With HSEsol, we obtain for MnFeCo<sub>20</sub>Ni<sub>2</sub> (Amm2) (remark: doubtful: it includes the strain energy of another functional's geometry) an alloy formation enthalpy from the Pmm2 parent compounds FeCo<sub>10</sub>Ni and MnCo<sub>10</sub>Ni of -1.772 meV atom⁻¹.